DFT results

AgInHfS3 in Cmcm, orthorhombic by PET-OMat-S (machine-learned potential) → ΔHf -0.90 eV/atom
Mg2Y3Au3Zn in Amm2, orthorhombic by optB88-vdW (remark: doubtful: it includes the strain energy of another functional's geometry) → ΔHf -0.75 eV/atom
LaInOSe2 in P4/nmm, tetragonal by BLYP (remark: doubtful: it includes the strain energy of another functional's geometry) → ΔHf -1.86 eV/atom
Ti5Mo in P-1, triclinic by optPBE-vdW (remark: doubtful: it includes the strain energy of another functional's geometry) → ΔHf -0.03 eV/atom
Ag6Cu in Immm, orthorhombic by HSE (remark: doubtful: a reported test of magnetic order or of stability may not show what is said of it) → ΔHf 0.04 eV/atom
TiTaAlN in P-6m2, hexagonal by GAM (remark: doubtful: it includes the strain energy of another functional's geometry) → ΔHf -0.59 eV/atom
Ta5MoC5 in P1, triclinic by PET-MAD-S 1.6 (machine-learned potential) → ΔHf -0.63 eV/atom
Cd6S2SeTe3 in Cm, monoclinic by PET-OMat-S (machine-learned potential) → ΔHf -0.53 eV/atom